Computed values

Within r2SCAN meta-GGA, a native C interstitial adjacent to H in an interstitial position in 4H-SiC (4H polytype, charge -1, C1 symmetry, local vibrational mode: the 7th highest of 7 found about its light atoms, in a phonon gap) (remark: its lab check passed, but had no case like this; further local modes may be missing) is found to have a harmonic vibrational frequency of 679 cm⁻¹ and a harmonic frequency with ¹³C substituted for ¹²C at the defect C atom of 676 cm⁻¹.
The band of the bend of NH bonded to two Si (the 3rd highest in wavenumber of 3 such; one mode per cell) at the reacting site after the step N-H* + SiMe3Cl → N-SiMe2Cl* + CH4 on (0001)-oriented β-Si3N4 with 6.0 NH2 and 6.0 NH surface species per nm² (computational cell 1.5 nm² in area) was studied in rev-vdW-DF2 (remark: such values missed their lab check in r2SCAN+rVV10; the product may have lower forms), where its harmonic frequency equals 917 cm⁻¹.
H in an interstitial position adjacent to O in an interstitial position in Si (charge -1, Cs symmetry, local vibrational mode: the 4th highest of 5, a bend or wag of H across its bond to Si) was studied in r2SCAN meta-GGA, where its harmonic vibrational frequency equals 787 cm⁻¹ and its harmonic frequency with the defect's H replaced by D equals 570 cm⁻¹.
Within rev-vdW-DF2, the band of the Al-O stretch of OH bonded to two Al and Hf (mixed with the motion of the slab's own bonds; Hf-O stretch of OH bonded to Hf; one mode per cell) at the reacting site after the step O-HfCl3* + H2O → O-HfCl2(OH)* + HCl (earlier: HfCl4 binds at O-H and loses Cl as HCl) on hydroxylated (0001) surface of α-Al2O3 at a bridging OH coverage of 15.3 nm⁻² (computational cell 1.4 nm² in area) (remark: such values missed their lab check in r2SCAN+rVV10; the product may have lower forms; less sure, as it couples to atoms that were held) is found to have a harmonic frequency of 636 cm⁻¹.
O-site C adjacent to Hf-site Si in monoclinic HfO2 [P21/c, monoclinic] (charge +4, at a 3-fold site of O, C1 symmetry, local vibrational mode: the 2nd highest of 3, mainly a stretch of O-C) was studied in HSE06 at r2SCAN's lattice (remark: its lab check passed, but had no case like this), where its harmonic vibrational frequency equals 1408 cm⁻¹.
The band of the antisymmetric C-H stretch of CH3 bonded to Si (4 modes per cell) at the reacting site after the step O-H* + SiMe2(NMe2)2 → O-SiMe2(NMe2)* + HNMe2 on low-cristobalite SiO2(101) (single-silanol coverage: 4.9 nm⁻²) (computational cell 1.6 nm² in area) was studied in DFT (PBEsol) (remark: such values missed their lab check in r2SCAN+rVV10; the product may have lower forms), where its harmonic freq. (intensity-weighted avg.) equals 3039 cm⁻¹.
The band of the in-plane vibration of H bonded to three Ru (the higher in wavenumber of 2 such; one mode per cell) at the reacting site after the step EtSH → SEt* + H* (EtSH dissociates at a bond to H) on bare Ru(0001) (1.0 nm² cell) was studied in r2SCAN+rVV10 (remark: such values missed their lab check in r2SCAN+rVV10; the product may have lower forms), where its harmonic frequency equals 824 cm⁻¹ and its harmonic wavenumber ν̃ of the deuterated analogue (D instead of H) equals 583 cm⁻¹.
N in an interstitial position in indium gallium zinc oxide InGaZnO4 [P2/m, monoclinic] (Ga and Zn ordered in rows, charge 0, C1 but nearly Cs symmetry, local vibrational mode: the 2nd highest of 2, an asymmetric Ga-N-In stretch) was studied in RPBE at r2SCAN's lattice (remark: its lab check passed, but had no case like this), where its harmonic vibrational frequency equals 739 cm⁻¹.
Within rev-vdW-DF2, the band of the torsion of OH2 bonded to Ga (mixed with the bend of OH bonded to Ga; the highest in wavenumber of 3 such; one mode per cell) on (0001) surface of GaN with three quarters of the outermost gallium atoms bonded to OH and the remainder to H2O (computational cell 1.0 nm² in area) (remark: the slab has an unscreened polarization field) is found to have a harmonic frequency of 839 cm⁻¹.
O-site C adjacent to Ga-site Zr in beta-Ga2O3 [C2/m, monoclinic] (charge -1, at a 6-fold site of Ga and a 4-fold site of O, C1 symmetry, local vibrational mode: the only one, mainly a stretch of Ga-C) was studied in r2SCAN meta-GGA (remark: its lab check passed, but had no case like this), where its harmonic vibrational frequency equals 928 cm⁻¹ and its harmonic frequency with ¹³C substituted for ¹²C at the defect C atom equals 895 cm⁻¹.
gaseous NbO2⁻ (singlet, anion of: niobium dioxide) was studied in ωB97X-D3(BJ), where its harmonic normal-mode frequency no. 1 of 3 counted from the lowest equals 317 cm⁻¹, its harmonic normal-mode frequency no. 2 of 3 counted from the lowest equals 933 cm⁻¹ and its harmonic normal-mode frequency no. 3 of 3 counted from the lowest equals 987 cm⁻¹.